Simulation summary

crystal, space group, case, theory, remark, result
LiAcPt2Si2, "P-3m1, no. 164", -, r2SCAN, -, interband contribution to ε2 at 0.5 eV 24; interband contribution to ε2 at 0.75 eV 23; interband contribution to ε2 at 1 eV 34; interband contribution to ε2 at 1.25 eV 25; interband contribution to ε2 at 1.5 eV 12; interband contribution to ε2 at 2 eV 13
La5Y3P8, "R-3m, no. 166", -, r2SCAN+rVV10, -, 5d-projected local density of states at the Fermi level per eV per lanthanum atom 0.030; 4f-projected local density of states at the Fermi level per eV per lanthanum atom 0.012; 4d-projected local density of states at the Fermi level per eV per yttrium atom 0.024; 3p-projected local density of states at the Fermi level per eV per phosphorus atom 0.050
Li8NpTe6, "R-3, no. 148", -, HSE06, -, theoretical E_gap 1.64 eV
LaAg3Zn, "I4mm, no. 107", -, r2SCAN, -, avg. Bader charge (La) 1.53 e; avg. Bader charge (Ag) -0.46 e; avg. Bader charge (Zn) -0.15 e
K2TaI2Br4, "P-1, no. 2", -, r2SCAN+rVV10, -, average QTAIM atomic volume of K 23.2 Å³; average QTAIM atomic volume of Ta 14.1 Å³; average QTAIM atomic volume of I 47.1 Å³; average QTAIM atomic volume of Br 37.9 Å³
Ni2ScTaO6, "R3, no. 146", -, r2SCAN+U, -, average electron effective mass 4.90 m₀
MnCuGaAl, "Pmmm, no. 47", -, r2SCAN, -, magnitude of e²qQ/h at the Cu site 13.5 MHz; highest NQR transition frequency for Cu 6.87 MHz; electric field gradient (EFG) Vzz at gallium nuclei 4.18 ×10²¹ V/m²; Ga-site field-gradient asymmetry parameter 0.12; magnitude of e²qQ/h at the Ga site 17.3 MHz; highest NQR transition frequency for Ga 8.66 MHz
V11Mo, "Immm, no. 71", -, r2SCAN, -, total magnetic moment per atom 0.09 Bohr magnetons per atom
Sr2LaIr9, "R-3m, no. 166", -, r2SCAN, -, unscreened Drude ħω_p 3.05 eV; unscreened plasma energy (minimum over polarisation directions) 2.77 eV; lowest plasmon energy ħω_pl 23.02 eV; plasmonic quality factor −ε1/ε2 at 633 nm 0.38; fraction of incident sunlight absorbed by an opaque specimen 34 %; luminous transmittance of a 10 nm thick film 17 %
ScTa3Ru4, Pmmm, -, r2SCAN, -, "normalized volume derivative of the magnetic moment, (V/M)(dM/dV) 9.35; bulk modulus under hydrostatic loading 230 GPa"
Sc3Ni2Ge4, "C2/m, no. 12", -, r2SCAN, -, L* (CIELAB colour) 75; color coordinate a* 0.00; b* value 1; C*ab 1
La2NpZrN4, P2/m, -, r2SCAN, -, V/N 15.5 Å3/atom
CaMg6Zn6, P6/mmm, -, r2SCAN, -, 450 nm reflectance 80 %; 550 nm reflectance 79 %; 633 nm reflectance 78 %; 650 nm reflectance 78 %
Ta5Ga2Sn, "I4/mcm, no. 140", -, r2SCAN, -, unscreened Drude ħω_p 3.14 eV; unscreened plasma energy (minimum over polarisation directions) 2.99 eV; lowest plasmon energy ħω_pl 19.56 eV; fraction of incident sunlight absorbed by an opaque specimen 47 %; luminous transmittance of a 10 nm thick film 26 %; energy width ΔE of the hyperbolic window 0.00 eV
CaMg2AsP, P3m1, -, r2SCAN, -, V/N 22.4 Å3/atom
SrCa2(PO4)2, "R-3m, no. 166", -, r2SCAN, -, m* of holes parallel to the (001) plane 4.3 m₀; hole eff. mass (c direction) 2.2 m₀
LaY2AlN, "P4/mmm, no. 123", -, r2SCAN, -, V/N 23.4 Å3/atom
Cs3Li2NpBr9, "P-3m1, no. 164", -, r2SCAN+rVV10, -, E(VB) − E(VB−1) in the spin channel of the valence-band maximum 0.00 eV
SrCaAgTe3, "Cmcm, no. 63", -, r2SCAN+rVV10, -, energy width ΔE of the hyperbolic window 0.00 eV; mean imaginary dielectric constant ε₂ due to interband transitions at wavelengths of 800 to 2500 nm 9.4
Y2HfAs3, P-3m1, -, r2SCAN, -, average QTAIM atomic volume of Y 15.3 Å³; average QTAIM atomic volume of Hf 14.8 Å³; average QTAIM atomic volume of As 30.3 Å³
Sr4IrGe, "C2/c, no. 15", -, r2SCAN, -, V/N 33.6 Å3/atom
HfTi2In, P4/mmm, -, r2SCAN, "metallic, and in good metals electrons carry most of the heat", "ratio of bulk modulus to shear modulus 1.76; longitudinal sound velocity vL 4.64 km/s; sound velocity vT (shear mode) 2.64 km/s; mean acoustic wave velocity 2.93 km/s; Debye temperature θD 325 K; κph,min 0.76 W m⁻¹ K⁻¹"
Y5SbTe5, "C2/m, no. 12", 121Sb Mössbauer effect, r2SCAN+rVV10, -, Sb isomer shift relative to InSb 1.71 mm/s; electric quadrupole interaction parameter eQV_zz for antimony -1.43 mm/s; electric field gradient (EFG) Vzz at antimony nuclei 3.27 ×10²¹ V/m²; Sb-site field-gradient asymmetry parameter 0.12
Nb3P2, "Pnma, no. 62", -, r2SCAN, -, L* (CIELAB colour) 78; color coordinate a* 1; b* value 2; C*ab 2